the aqueous cleavage of the Ge-Te bond of GeH2(OH)-TeGeH3 (a cluster model of GeTe) by HF, 3 further explicit waters, etchant at 1 mol/L, associative path by ωB97M-V/SMD//B3LYP-D4 (remark: this method missed its lab check) => ΔG‡ component at 25 °C from the electronic energy in vacuum 23.2 kJ mol⁻¹, implicit solvation contribution to the free energy barrier at 25 °C -22.7 kJ mol⁻¹, zero-point correction to the Gibbs free energy barrier at 25 °C 10.5 kJ mol⁻¹, thermal enthalpy contribution to ΔG‡ at 25 °C -1.5 kJ mol⁻¹, entropic component of the activation free energy (−TΔS, 25 °C) 54.1 kJ mol⁻¹
amorphous In-Ga-Zn oxide (In:Ga:Zn = 5:1:3), Zn atom (neighbours O at 1.93, 1.96, 1.99 and 2.00 Å; nearest metal Zn at 2.94 Å; 2.61 Å from the defect) at interstitial H (charge +1; as a hydroxyl; nearest metals Zn at 2.6 Å, In at 2.8 Å, Zn at 2.8 Å, In at 2.9 Å and Ga at 3.0 Å) by LAK on r2SCAN geometries (remark: such values missed their lab check; a learned potential made the glass; includes a lasting rearrangement of the glass) => C_Q(⁶⁷Zn) 17.4 MHz, asymmetry parameter η of the electric field gradient tensor 0.78
monoclinic HfO₂, substitutional aluminum impurity at the hafnium site complexed with a substitutional nitrogen impurity at the oxygen site, charge +1, spin 1/2, on the O site with 3 Hf at a mean 2.08 Å, about C1 symmetry, nucleus: O with 1 N at 1.37 Å and 2 Hf at 2.06 to 2.18 Å, 1.37 Å from the atom with the most spin by r2SCAN on HSE06 geometries (remark: this charge is never the stable one; in a test radical the isotropic part was over 25% off the all-electron value) => ¹⁷O Fermi contact term -28.8 MHz, ¹⁷O dipolar hyperfine coupling T (A∥ = a_iso + 2T) -29.0 MHz
two-atom system of uncharged Zn and Sb in free space, lowest electronic state found, classical scattering by the repulsive part of the potential, by centre-of-mass energy by scalar-relativistic LDA (remark: not checked against measurements) => σm at 100 eV 4.39 Å², σm at 300 eV 2.84 Å², σm at 1000 eV 1.57 Å², σm at 3000 eV 0.830 Å²
gaseous HfH2F2, name: difluorodihydridohafnium by binary-encounter-Bethe (BEB) theory on Hartree-Fock orbitals with an ωB97M-V threshold (remark: not checked against measurements; Hartree-Fock's electronic state may differ from DFT's) => ⟨σ_ion v⟩ for Maxwellian electrons at kT_e = 2 eV 8.5e-17 m³/s, ⟨σ_ion v⟩ for Maxwellian electrons at kT_e = 3 eV 8.5e-16 m³/s, ⟨σ_ion v⟩ for Maxwellian electrons at kT_e = 5 eV 6.5e-15 m³/s, ⟨σ_ion v⟩ for Maxwellian electrons at kT_e = 10 eV 3.8e-14 m³/s
Hf₀.₅Zr₀.₅O₂ (polar orthorhombic Pca2₁) doped with Y on 6.25% of the cation sublattice and charge-balanced by vacancies on 1.56% of O sites, (111) film at +3% biaxial strain, one quasi-random Hf15Zr15Y2O63 cell, single domain, axis 1 the long one and 3 along the polarization as counted from fluorite by LDA (remark: not checked against measurements) => e33 -1.63 C/m2, e31 -2.16 C/m2, e32 -2.10 C/m2, e15 -0.27 C/m2, e24 0.88 C/m2
the transition state of the gas-phase oxidative addition Co(CO)3 + NH3 → CoH(NH2)(CO)3, doublet path by ωB97X-D3(BJ) => breaking N–H bond length 1.55 Å, N–H Mayer BO (bond being broken) 0.33, bond-forming Co···N distance 1.91 Å, Mayer bond order of the developing cobalt–nitrogen bond 0.70, bond-forming Co···H distance 1.46 Å, Mayer bond order of the developing cobalt–hydrogen bond 0.57
amorphous InGaZnO4 of low density (5.53 g/cm³), O atom (neighbours Ga at 1.86 Å (which has 4 O), In at 2.07 Å (4 O), In at 2.23 Å (6 O); 2.83 Å from the defect) at an O vacancy (charge +1; the missing O was bonded to 1 In, 1 Ga and 2 Zn; nearest metals Ga at 1.8 Å, Zn at 2.0 Å, In at 2.3 Å, Zn at 2.6 Å and Ga at 3.5 Å) by HSE06 on r2SCAN geometries (remark: a learned potential made the glass; this form is never the stable one in HSE06) => atomic s spin population ρs in the PAW sphere 0.008 electrons, p-orbital spin population in the atom's PAW sphere 0.057 electrons
NiCuSb₂ in P3̄m1, averaged over orientations, single crystal with fully diffuse surfaces by r2SCAN + SOC + a Boltzmann size-effect model (remark: not checked against measurements; its bulk resistivity comes from a calculation that missed its lab check) => 295 K resistivity of a 5 nm-thick film 21.8 μΩ·cm, 295 K resistivity of a 10 nm-thick film 16.1 μΩ·cm, 295 K resistivity of a 20 nm-thick film 12.9 μΩ·cm, 295 K resistivity of a 50 nm-thick film 11.0 μΩ·cm
Mo in Im3̄m, P bound to a monovacancy, P next to 14 Mo, including the vacancy's formation, P taken from P2 gas by RPBE on rescaled r2SCAN geometries (remark: not checked against measurements) => heat of solution without zero-point correction -0.60 eV, dissolution energy with r2SCAN zero-point correction -0.59 eV
Cu in Fm3̄m, substitutional-interstitial Mn-H pair (Mn on the Cu site), 108-site supercell, 3.13 Å apart, sharing 3 host neighbours, H beside 6 Cu by RPBE on rescaled r2SCAN geometries (remark: not checked against measurements) => Eb (positive if bound) -0.028 eV
ordered Ga₀.₁₂₅Al₀.₈₇₅N in Cm, substitutional ruthenium impurity at the gallium site, an ordered alloy by DD-RSH-CAM => full width at half maximum of the emission band at room temperature for hole capture at charge 0 0.62 eV
gaseous SiHCl2⁺, singlet, cation of: dichlorosilyl radical by ωB97X-D3(BJ) => harmonic vibrational wavenumber (mode 1 of 6, in increasing order) 207 cm^-1, harmonic vibrational wavenumber (mode 2 of 6, in increasing order) 538 cm^-1, harmonic vibrational wavenumber (mode 3 of 6, in increasing order) 603 cm^-1, harmonic vibrational wavenumber (mode 4 of 6, in increasing order) 744 cm^-1, harmonic vibrational wavenumber (mode 5 of 6, in increasing order) 830 cm^-1, harmonic vibrational wavenumber (mode 6 of 6, in increasing order) 2371 cm^-1
interstitial O₂ molecule in 4:1:1 amorphous In-Ga-Zn oxide (ratio In:Ga:Zn), at a site beside a void where it rests at charge 0 as a triplet O2 molecule, with O bonded to no metal, and O bonded to no metal by HSE06 (remark: a learned potential made the glass; not checked against measurements, and a related check on crystals missed; one site in one model) => effective correlation energy U_eff 0.73 eV
gas-phase reaction GaMe2(OEt) → GaMe2(OH) + C2H4 by transition-state theory on ωB97M-V//PBE0-D3(BJ) (remark: not checked against measurements) => log10(k∞/s⁻¹) at 200 °C -15.3, log10(k∞/s⁻¹) at 300 °C -10.2, log10(k∞/s⁻¹) at 400 °C -6.6
GaAs, hydrogen at an interstitial site, in the lowest form on its migration path by PBEsol (remark: the same calculation in r2SCAN missed its lab check) => trace of the relaxation volume tensor for q = -1, EF at the VBM 1.6 Å³, relaxation volume at charge -1, Fermi level at the bottom of the conduction band -15.5 Å³
Si, boron substitutional complexed with a zinc substitutional, net spin 0 μB at charge -1 and 1 μB at charge -2 by DD-r2SCAN (remark: the pair isn't bound at some charges; such values missed their lab check) => full width at half maximum of the emission band at 0 K for hole capture at charge -2 0.11 eV
addition channel of the gas-phase WOCl₄ + SiH₄ reaction leading to W(SiH₃)(OH)Cl₄ by transition-state theory with Eckart tunneling on ωB97M-V//ωB97X-D3(BJ) (remark: not checked against measurements; may be far slower at low pressure) => log10 of the per-collision reaction probability at 100 °C in the high-pressure limit -32.0, log10 of the per-collision reaction probability at 200 °C in the high-pressure limit -26.3, log10 of the per-collision reaction probability at 300 °C in the high-pressure limit -22.4, log10 of the per-collision reaction probability at 400 °C in the high-pressure limit -19.6
silyl-transfer reaction TiBr₄ + Si₂H₆ → Ti(SiH₃)Br₃ + SiH₃Br in the gas phase by CCSD(T)//ωB97X-D3(BJ) (remark: not checked against measurements) => enthalpy of reaction at 298 K 75.3 kJ mol⁻¹
an extra Na atom in amorphous Al2SiO5, Fermi level at mid-gap by PBEsol on r2SCAN geometries (remark: not checked against measurements; a learned potential made the glass) => most stable charge state 1 e
ZnO (hexagonal, P63mc) with 2.78% Br occupancy on the O site (1.2×10²¹ cm⁻³), periodic array of neutral dopants, at the undoped r2SCAN lattice, no spin-orbit coupling by r2SCAN (remark: the same calculation in HSE06 missed its lab check) => rigid-band blue shift of the absorption edge of the undoped host at the same electron density 1.353 eV, optical mass for the same number of electrons added to the frozen bands of the undoped host 0.470 m0, unscreened plasma energy of the undoped host in the rigid-band approximation at the same electron concentration 1.86 eV
ZrO₂:Sn (Pca2₁, Sn on 18.8% of cation sites), stress-free, one quasi-random Zr26Sn6O64 cell by PBEsol (remark: not checked against measurements) => a lattice parameter 5.290 Å, unit-cell edge b 5.042 Å, c-axis lattice parameter 5.083 Å
monocation [Ag(H₂O)₅]⁺ in water solution, trigonal bipyramidal, singlet by B3LYP-D4/C-PCM with 12 explicit outer waters => average silver–water bond length 2.504 Å, nHB donated to outer-shell waters 10, number of solute–outer water hydrogen bonds with the solute as acceptor 5
the gas-phase dissociation pyrrole → C4H4N (SMILES C1=C[N]C=C1) + H by ωB97M-V//ωB97X-D3(BJ) (remark: not checked against measurements) => bond dissociation energy at 0 K 4.04 eV